{"compound": "TiMoNi2B2", "space_group": "P21/m", "method": "r²SCAN", "shear modulus of elasticity [GPa]": 167, "Young's modulus of elasticity [GPa]": 417}
{"compound": "ZrNiGe", "space_group": "P63mc", "method": "r²SCAN", "shear modulus of elasticity [GPa]": 90, "Young's modulus of elasticity [GPa]": 224}
{"compound": "TlSnSbO6", "space_group": "P-421m", "method": "r2SCAN+rVV10", "shear modulus of elasticity [GPa]": 72, "Young's modulus of elasticity [GPa]": 191}
{"compound": "TiNbSn", "space_group": "P63/mmc", "method": "r²SCAN", "shear modulus of elasticity [GPa]": 37.5, "Young's modulus of elasticity [GPa]": 103}
{"compound": "LaBeB", "space_group": "P63/mmc", "method": "r²SCAN", "shear modulus of elasticity [GPa]": 15.9, "Young's modulus of elasticity [GPa]": 44.9}
{"compound": "Sc2ThS4", "space_group": "P2/m", "method": "r²SCAN", "shear modulus of elasticity [GPa]": 44, "Young's modulus of elasticity [GPa]": 113}
{"compound": "TiCrSi", "space_group": "P-62m", "method": "r²SCAN", "shear modulus of elasticity [GPa]": 102, "Young's modulus of elasticity [GPa]": 247}
{"compound": "Gd2LuPt2", "space_group": "P4/mbm", "method": "r²SCAN", "shear modulus of elasticity [GPa]": 23, "Young's modulus of elasticity [GPa]": 64}
{"compound": "LaPt2Si2", "space_group": "P4/nmm", "system": "no spin", "method": "r²SCAN", "shear modulus of elasticity [GPa]": 55, "Young's modulus of elasticity [GPa]": 146}
{"compound": "EuIr3Si2", "space_group": "Imma", "method": "PBE", "shear modulus of elasticity [GPa]": 94.8, "Young's modulus of elasticity [GPa]": 242}
{"compound": "LaAu4Sb2", "space_group": "R-3m", "method": "r²SCAN", "shear modulus of elasticity [GPa]": 8, "Young's modulus of elasticity [GPa]": 22}
{"compound": "Ba2WMoO6", "space_group": "Fm-3m", "system": "no spin", "method": "r²SCAN", "shear modulus of elasticity [GPa]": 92, "Young's modulus of elasticity [GPa]": 238}